Computed values

According to r2SCAN+rVV10, SiH₃(NiPr₂)-adsorbed hydroxylated bixbyite Y₂O₃ (111) surface, 3.1 bridging OH groups/nm² (non-dissociative adsorption, θ = 0.52 nm⁻²) (remark: not checked against measurements) has an adsorption energy (negative if bound) of -1.46 eV.

According to rev-vdW-DF2, BHCl* → BCl* + H* on Rh(111) (remark: not checked against measurements) has a reaction energy (each species adsorbed separately) of -0.92 eV.

At the harmonic transition-state theory on optB88-vdW//rev-vdW-DF2 level, the reaction CH3OH* → CH2OH* + H* on Mo(110) precovered with 1.7 PhEt per nm² (1.75 nm² cell, PhEt: ethylbenzene) (remark: the same calculation in rev-vdW-DF2 missed its lab check on clean surfaces' barriers; the search may have missed a lower arrangement of the layer; any barrier to entering the layer is left out) shows a log10 of the reaction probability per collision from the gas (300 °C, if the layer doesn't block it) of -3.5.

According to ωB97M-V/C-PCM//B3LYP-D4 with no outer waters and a literature proton hydration energy, the aqueous equilibrium [YF3(H2O)4] ⇌ [YF3(OH)(H2O)2]⁻ + H2O + H⁺ (remark: the same calculation in ωB97M-V/SMD missed its lab check) has a pKa at 25 °C of 9.7.

According to scalar-relativistic CCSD(T), an isolated pair of neutral Li and Te atoms (lowest electronic state found, classical scattering by the repulsive part of the potential, by centre-of-mass energy) (remark: not checked against measurements) has a momentum-transfer cross section (at 100 eV) of 2.27 Å², a momentum-transfer cross section (at 300 eV) of 1.20 Å², a momentum-transfer cross section (at 1000 eV) of 0.502 Å² and a momentum-transfer cross section (at 3000 eV) of 0.200 Å².

According to r2SCAN on r2SCAN+rVV10 geometries, 2H-stacked MoSe₂ (P63/mmc) in which chlorine substitutes for 2.08% of the selenium atoms (impurity density 6.7×10²⁰ cm⁻³) (layered crystal in bulk form, neutral dopant superlattice, r2SCAN+rVV10 cell parameters of the undoped host, SOC excluded) (remark: the same calculation in HSE06 missed its lab check) has an optical effective mass along c (undoped host with as many electrons in rigid bands) of 0.611 m_e and an optical effective mass perpendicular to c (undoped host with as many electrons in rigid bands) of 0.715 m_e.

At the r2SCAN+rVV10 level, a single W adatom on bare α-Al2O3(0001) (remark: this method missed its lab check on metal adatoms) shows an adsorption energy from the free atom (negative if bound) of -2.244 eV.

At the r2SCAN + Boltzmann transport with a constant mean free path level, La₃Pd₄Zn₄ (space group Immm, No. 71) (r²SCAN geometry, a < b < c setting) (remark: this method missed its lab check; the bands' parts of the mean Hall coefficient nearly cancel, so unequal scattering could change even its sign) shows an apparent carrier density from the size of the mean Hall coefficient at 295 K of 4.14 ×10²² cm⁻³ and a Hall mobility at 295 K per nm of mean free path of 0.851 cm²/(V s).

At the scalar-relativistic PBE0 level, the isolated neutral Be–Pb diatomic system (vs. Ecm, classical scattering on the repulsive part of V(r), lowest state found) (remark: not checked against measurements) shows a momentum-transfer cross section (at 100 eV) of 2.75 Å², a momentum-transfer cross section (at 300 eV) of 1.53 Å², a momentum-transfer cross section (at 1000 eV) of 0.698 Å² and a momentum-transfer cross section (at 3000 eV) of 0.304 Å².

According to r2SCAN with HSE06 band edges, a Ti-for-Zr substitution in zircon-type ZrSiO₄ (remark: less sure for a partly filled d or f shell; the carriers may be the host's own; a charge may not be stable; the host's gap may be too narrow; this method missed its lab check) has a transition level above valence band (-1/-2) of 6.10 eV and a transition level below conduction band (-1/-2) of 0.34 eV.

According to PBE0-D3(BJ)//ωB97X-D3(BJ), the gas-phase dissociative electron attachment e⁻ + Si(OEt)3 → Si(OEt)2⁻ + OEt (remark: not checked against measurements; a structure keeps a stray imaginary mode) has a thermochemical threshold energy at 0 K of 2.84 eV.

At the r2SCAN level, polar orthorhombic (Pca21) ZrO2 with Sr on 3.12% of the cation sites and compensating vacancies on 1.56% of the O sites ((111) film at +2% biaxial strain, one quasi-random Zr31SrO63 cell, uniform polarization reversal with the polar and spacer layers swapping roles) (remark: not checked against measurements) shows a switching barrier of 28.7 meV per formula unit, an energy of the reversed state relative to the start, with the dopants left in place of 11.6 meV per formula unit and a spontaneous polarization (half the charge switched along c) of 41.5 μC/cm².

At the rev-vdW-DF2//r2SCAN+rVV10 level, the ligand transfer F* + Hacac → acac* + HF, which hands acac to the added Zr atom (originally bonded to 6 F) on β-ZrF₄(100) with one added ZrF₄ unit (periodic surface cell, 1.54 nm² in area) (remark: not checked against measurements; a surface atom is also pulled from its site) shows a reaction energy (from the separated reactants to the separated products) of -0.59 eV, a reaction energy (from the separated reactants to the adsorbed products, before desorption) of -1.18 eV and a desorption energy of the gaseous product of 0.59 eV.

At the r2SCAN level, an O atom (neighbours Ga at 1.88 Å (which has 5 O), Ga at 2.01 Å (5 O), Ga at 2.03 Å (5 O), Zn at 2.18 Å (5 O)) in amorphous In-Ga-Zn oxide (In:Ga:Zn = 1:3:2) (defect-free, quenched sample 7) (remark: not checked against measurements; a learned potential made the glass) shows an initial-state O 1s binding-energy shift (relative to its element's mean in the defect-free film) of -0.05 eV.

According to PBE0-D3(BJ) on r2SCAN+rVV10 geometries, one NH3 molecule in a-C:H with a hydrogen content of 36 at.% (simulation cell C₉₆H₅₄) (one cell's permeation bottleneck, inside a ring of 26 C, center 1.48 Å from the nearest original glass atom position, tightest contact 1.78 Å from N to H) (remark: not checked against measurements; the glass is a bond-switching model; for the intact gas, which may also react with the glass) has a barrier to permeation (highest point of the easiest path through the glass, relative to the free gas) of 2.27 eV and a barrier to diffusion (highest point of the easiest path through the glass, relative to the lowest site) of 2.68 eV.

At the PBEsol level, orthorhombic Pca2_1 ZrO₂ with Al and Gd on 3.12% and 3.12% of the cation sites and compensating V_O on 1.56% of the O sites (zero pressure, single Zr₃₀AlGdO₆₃ SQS realization, uniform (no nucleation or domain walls) switching via Pbcm with through-plane O displacement past the cations) (remark: the same calculation in r2SCAN+rVV10 missed its lab check; real films switch at far lower fields) shows an intrinsic coercive field from the path's steepest slope (forward) of 12.7 MV/cm and an intrinsic coercive field from the path's steepest slope (backward) of 12.5 MV/cm.

According to PBEsol ΔSCF on HSE06 geometries, an O atom (bonded to 2 Si at 1.63 to 1.67 Å with an angle of 135°; 3.5 Å from the defect's centre; 0.9 Å into the amorphous SiO2 from the Si/SiO2 interface at the channel's lower face) at a Si dangling bond (backed by three Si) (charge 0; spin moment 1 μB; 0.7 Å into the Si from the Si/SiO2 interface at the channel's lower face) in a stack of La-doped HfO2/SiO2 on Si(001) (remark: atoms' shifts narrowly missed their lab check; one small model of the interface) has an initial-state part of the O 1s shift (relative to the mean line inside the amorphous SiO2 on the channel's upper face without the defect) of -0.08 eV and a final-state (screening) part of the O 1s shift (relative to the mean line inside the amorphous SiO2 on the channel's upper face without the defect) of -0.79 eV.

According to PBE0-D3(BJ)//ωB97X-D3(BJ), gaseous BBr3(thf) (name: tribromo(tetrahydrofuran)boron) (remark: not checked against measurements) has a vertical ionization energy of 8.96 eV, an adiabatic ionization energy of 8.68 eV, an adiabatic electron affinity (the anion is in loosely held pieces) of 0.51 eV and an anion vertical detachment energy (the anion is in loosely held pieces) of 2.14 eV.

According to r2SCAN-D4//ωB97X-D3(BJ), gaseous Se(CF3)2 (name: bis(trifluoromethyl)selenium) (remark: this method's mean absolute error is over its lab check's limit) has a vertical ionization energy of 10.30 eV.

According to r2SCAN, the cobalt-containing Σ = 7 (321)[1̄11] symmetrical tilt boundary in body-centred cubic W (occupying W lattice sites, 1.06 solutes per nm²) has a shortest Co-W distance of 2.49 Å, a Bader charge of the Co solute of -0.41 e and an expansion normal to the boundary, relative to the clean one of -0.06 Å.

At the B2GP-PLYP-D3(BJ)//ωB97X-D3(BJ) level, the gas-phase ion-pair formation e⁻ + Me2S → CH3SCH2⁺ + H⁻ + e⁻ (parent molecule: dimethyl sulfide) (remark: not checked against measurements) shows a thermochemical threshold energy at 0 K of 10.33 eV.

At the RPBE//rev-vdW-DF2 level, CHCHCHCHCHC adsorbed on the Ni(111) surface (remark: the same calculation in rev-vdW-DF2 missed its lab check) shows a formation energy (against CH4(g) and H2(g)) of 8.39 eV.

According to HSE06, an Ir-for-Si substitution in sinoite (disilicon dinitride oxide) (Δμi = 0 for all elements, relative to the elemental phases) (remark: a hybrid suits this metal reservoir poorly; not checked against measurements) has a formation energy with Fermi level at valence band top (charge -3) of 21.08 eV and a formation energy with Fermi level at valence band top (charge -4) of 27.05 eV.

According to HSE06, a-HfO₂/a-In₂O₃ interface with a nearby oxygen vacancy (distance to interface 1 = 2.4 Å, in a-In₂O₃, In coordination number 4) (remark: one site in one model) has a net spin moment (charge state +2) of 0.00 μB and a shortest distance across the vacancy, In-In (charge state +2) of 3.38 Å.

According to ωB97M-V//ωB97X-D3(BJ), gaseous CBr (name: bromomethylidyne radical) (remark: not checked against measurements) has a vertical ionization energy of 8.92 eV, a vertical electron affinity of 1.16 eV, an adiabatic electron affinity of 1.46 eV and an anion vertical detachment energy of 1.85 eV.

At the r2SCAN+rVV10 level, a freestanding (100)-oriented tetragonal Hf₀.₅Zr₀.₅O₂ (P42/nmc) thin film with a thickness of 8 cation layers (indexing cell: 3.6 × 3.6 × 5.2 Å, cation order: alternating Hf/Zr planes, surface cell: 2×1, adsorbates: none) (remark: not checked against measurements) shows an energy of the crystal that it was cut from relative to the bulk monoclinic (P21/c) phase of 94.5 meV per cation.

According to LDA, wurtzite GaN alloyed with Mg and Ti at 12.5% and 12.5% of the cation sites, respectively (σ = 0, Ga₃₆Mg₆Ti₆N₄₈ SQS (one configuration), lowest path found for P reversal of 48 f.u., no constraint on the path) (remark: not checked against measurements) has a switching barrier of 85.8 meV per formula unit.

According to LAK on r2SCAN geometries, an In atom (bonded to 5 O; to 7 O without the defect; 3.68 Å from the defect) at interstitial H (charge -1; as H on metal; nearest metals Ga at 1.5 Å, In at 2.3 Å, In at 2.5 Å, In at 3.3 Å and Ga at 3.4 Å) in amorphous oxide of In and Ga in the atomic ratio 3:1 (remark: such values missed their lab check, which had only other elements; a learned potential made the glass; usually not the lowest form at this charge; includes a lasting rearrangement of the glass) has a quadrupole coupling C_Q of ¹¹⁵In of -261 MHz.

According to LDA, rutile TiO2 ((111) film strained 25% of the way to the lattice of MoO2, space group C2/c) (remark: not checked against measurements) has a strain energy relative to the stress-free cell of 8.2 meV per formula unit, a mean in-plane stress (positive if tensile) of 3.2 GPa, a strain imposed on the film's plane through the basal lattice constant (positive if tensile) of 1.44 % and a strain imposed on the film's plane through lattice constant c (positive if tensile) of -1.38 %.

At the ωB97M-V/SMD//B3LYP-D4 level, the reaction intermediate for Si–N bond cleavage by OH⁻ in the SiBN cluster model Si(NH₂)₃-NHBH₂ in aqueous solution (3 further explicit waters, etchant at 1 mol/L, associative path; at this point: adduct) shows a Si-N Wiberg bond order (bond to the leaving group) of 0.52, an intrinsic atomic orbital charge on the central Si of 1.70 e, an intrinsic atomic orbital charge on the leaving N of -0.90 e and a Si-O Wiberg bond order (new bond) of 0.50.

According to r2SCAN on r2SCAN+rVV10 geometries, the reaction Si-N + H2O → Si-OH + H-N of one molecule with one Si-N bond in hydrogenated silicon-rich silicon nitride (SRN, a-SiN:H, H atomic fraction 13%) represented by Si₅₂N₅₆H₁₆ (at one 1.81 Å bond picked for a low product, with the attacked Si bonded to 1 H, 2 N and 1 Si, and the leaving N to 3 Si at angles of 107° and 133° to the bond) (remark: barely checked against measurements; the glass is a bond-switching model; probably about 0.2 eV too low, to judge by coupled cluster on molecules; includes a lasting rearrangement of the glass) has a transition-state energy (relative to the free gas and the empty glass) of 0.81 eV.

At the HSE06 on r2SCAN+rVV10 geometries level, the 8-formula-unit perovskite CaTiO₃ cell containing 1 Ga in place of Ti and 1 H on interstitial sites (most stable configuration found, fully relaxed cell, P1 symmetry) (remark: not checked against measurements) shows a calculated band gap of 4.0 eV.